Simulation summary

Q: What does HSE06 hybrid DFT give for the complex formed by Si on the B site and a B vacancy (Si_B–V_B) in c-boron nitride (ground-state structure at each charge state q) (remark: not checked against measurements)?
A: The lowest principal value of the elastic dipole tensor for q = -1, EF = E_VBM (positive = expansive) is 12.7 eV, the P2 (principal elastic dipole components ordered P1 ≤ P2 ≤ P3, positive = expansive), q = -1, EF = E_VBM is 23.9 eV and the most positive principal value of the elastic dipole tensor for charge state -1, Fermi level pinned at the VBM (positive for an expansive defect) is 24.8 eV.

Task: estimate the DD-r2SCAN result for interstitial C next to interstitial F in 4H-SiC (space group P63mc) (in its lowest form at each charge) (remark: the spin is unsure; not checked against measurements).
Answer: lowest principal value of the elastic dipole tensor for q = -1, EF = E_VBM (positive = expansive) 17.5 eV, P2 (principal elastic dipole components ordered P1 ≤ P2 ≤ P3, positive = expansive), q = -1, EF = E_VBM 24.5 eV and most positive principal value of the elastic dipole tensor for charge state -1, Fermi level pinned at the VBM (positive for an expansive defect) 35.1 eV

Task: estimate the r2SCAN meta-GGA result for the complex formed by La on the Zr site and Ti on the Zr site (La_Zr–Ti_Zr) in monoclinic zirconium dioxide (ground-state structure at each charge state q) (remark: not checked against measurements).
Answer: lowest principal value of the elastic dipole tensor for q = -1, EF = E_VBM (positive = expansive) 4.6 eV, P2 (principal elastic dipole components ordered P1 ≤ P2 ≤ P3, positive = expansive), q = -1, EF = E_VBM 10.7 eV and most positive principal value of the elastic dipole tensor for charge state -1, Fermi level pinned at the VBM (positive for an expansive defect) 22.5 eV

Task: estimate the DD-r2SCAN result for the complex formed by Mg at a substitutional site and a C interstitial (Mg_C–C_i) in diamond (carbon) (ground-state structure at each charge state q).
Answer: lowest principal value of the elastic dipole tensor for q = -2, EF = E_VBM (positive = expansive) 31.9 eV, P2 (principal elastic dipole components ordered P1 ≤ P2 ≤ P3, positive = expansive), q = -2, EF = E_VBM 43.5 eV and most positive principal value of the elastic dipole tensor for charge state -2, Fermi level pinned at the VBM (positive for an expansive defect) 98.0 eV

Task: estimate the HSE06 hybrid DFT result for the complex formed by Nb on the Hf site and Si on the Hf site (Nb_Hf–Si_Hf) in monoclinic hafnia (space group P2_1/c) (ground-state structure at each charge state q) (remark: not checked against measurements).
Answer: lowest principal value of the elastic dipole tensor for q = +1, EF = E_VBM (positive = expansive) -21.2 eV, P2 (principal elastic dipole components ordered P1 ≤ P2 ≤ P3, positive = expansive), q = +1, EF = E_VBM -3.9 eV and most positive principal value of the elastic dipole tensor for charge state +1, Fermi level pinned at the VBM (positive for an expansive defect) -0.3 eV

Task: estimate the r2SCAN meta-GGA result for the complex formed by C on the O site and La on the Al site (C_O–La_Al) in sapphire (aluminum oxide) (ground-state structure at each charge state q) (remark: the supercell may bias an open shell's anisotropy; not checked against measurements).
Answer: lowest principal value of the elastic dipole tensor for q = -1, EF = E_VBM (positive = expansive) 22.6 eV, P2 (principal elastic dipole components ordered P1 ≤ P2 ≤ P3, positive = expansive), q = -1, EF = E_VBM 46.9 eV and most positive principal value of the elastic dipole tensor for charge state -1, Fermi level pinned at the VBM (positive for an expansive defect) 51.5 eV

Q: What does DFT (PBEsol) give for a Ga interstitial defect (Ga_i) in rhombohedral perovskite LAO (in the lowest-energy configuration along its migration path) (remark: rough, as the host's stress is far from linear; a rival form or path lies close; not checked against measurements)?
A: The lowest principal value of the elastic dipole tensor for q = +3, EF = E_VBM (positive = expansive) is 17.6 eV, the P2 (principal elastic dipole components ordered P1 ≤ P2 ≤ P3, positive = expansive), q = +3, EF = E_VBM is 20.9 eV and the most positive principal value of the elastic dipole tensor for charge state +3, Fermi level pinned at the VBM (positive for an expansive defect) is 39.5 eV.

Task: estimate the r2SCAN meta-GGA result for N on Ge's site next to a vacancy of Ge in diamond-cubic Ge (space group Fd-3m) (in its lowest form at each charge).
Answer: minimum principal component of the elastic dipole tensor for q = 0 (positive = expansive) -27.3 eV, second-largest principal component of the elastic dipole tensor for charge state 0 (positive if the defect expands the lattice) -18.1 eV and elastic dipole tensor, max. principal value (q = 0, > 0 for expansion) 0.6 eV